Computed values

r2SCAN+rVV10 predicts that Hf$_{2}$TiC$_{3}$ (space group I4/mmm) has a density of states within about 0.2 eV of the Fermi energy of 0.122 states/eV per atom. r²SCAN gives BaMgAu (space group P4/nmm) a density of states within about 0.2 eV of the Fermi energy of 0.684 states/eV per atom, a free-carrier plasma energy averaged over all directions of 4.059 eV, a bare in-plane plasma frequency ω$_{p}$,ab of 4.453 eV, an intraband plasma frequency ω$_{p}$ (E ∥ c) of 3.123 eV, a ρ$_{0λ}$ averaged over transport directions of 16.20 10⁻¹⁶ Ω m² and a ρλ figure of merit for basal-plane transport of 13.75 10⁻¹⁶ Ω m².